First-principles data

crystal  system  theory  remark  initial-state In 1s binding-energy shift (relative to its element's mean in the defect-free film) [eV]  initial-state In 1s binding-energy shift (relative to the same atom without the defect) [eV]
low-density amorphous InGaZnO4 (5.24 g/cm³)  In atom (bonded to 5 O; 3.09 Å from the defect) at interstitial H (charge +1; as a hydroxyl; nearest metals Zn at 2.4 Å, In at 2.6 Å, In at 2.9 Å, In at 3.1 Å and Ga at 3.2 Å)  r²SCAN  not checked against measurements; a learned potential made the glass; without the cell's charged background, about 0.2 eV higher per unit of positive charge; with the core hole its sign may differ  -0.10  0.15